Calculated properties

gas-phase ion-pair formation e⁻ + LaCl2(NEt2) → LaCl(NEt2)⁺ (rearranged) + Cl⁻ + e⁻
functional: ωB97M-V//ωB97X-D3(BJ)
remark: not checked against measurements
thermochemical threshold energy at 0 K: 6.77 eV

gas-phase dissociative electron attachment e⁻ + NbPhCl4 → NbPhCl3 + Cl⁻
functional: PBE0-D3(BJ)//ωB97X-D3(BJ)
remark: not checked against measurements
thermochemical threshold energy at 0 K: -0.40 eV

gas-phase dissociative ionization e⁻ + CoCp(py) → Co(py) + Cp⁺ + 2 e⁻, py: pyridine
functional: PBE0-D3(BJ)//ωB97X-D3(BJ)
remark: not checked against measurements
thermochemical threshold energy at 0 K: 11.77 eV

gas-phase dissociative ionization e⁻ + Y(NH2)(OEt)2 → Y(OEt)2⁺ + NH2 + 2 e⁻
functional: CCSD(T)//ωB97X-D3(BJ)
remark: not checked against measurements
thermochemical threshold energy at 0 K: 9.46 eV

gas-phase ion-pair formation e⁻ + Ti(SiMe3)(OMe)3 → Ti(OMe)3⁺ + SiMe3⁻ + e⁻
functional: r2SCAN-D4//ωB97X-D3(BJ)
remark: not checked against measurements
thermochemical threshold energy at 0 K: 7.73 eV

the gas-phase dissociative ionization e⁻ + Se(OH)(OtBu) → Se(OH)⁺ + OtBu + 2 e⁻
functional: B2GP-PLYP-D3(BJ)//ωB97X-D3(BJ)
remark: not checked against measurements
thermochemical threshold energy at 0 K: 11.61 eV

gas-phase ion-pair formation e⁻ + W(C2Me2)(CO)5 → W(C2Me2)(CO)4⁻ + CO⁺ + e⁻, C2Me2: 2-butyne
functional: ωB97M-V//ωB97X-D3(BJ)
remark: not checked against measurements
thermochemical threshold energy at 0 K: 14.04 eV

gas-phase dissociative electron attachment e⁻ + WCl5(NHtBu) → WCl5 + NHtBu⁻
functional: B2GP-PLYP-D3(BJ)//ωB97X-D3(BJ)
remark: not checked against measurements
thermochemical threshold energy at 0 K: 1.82 eV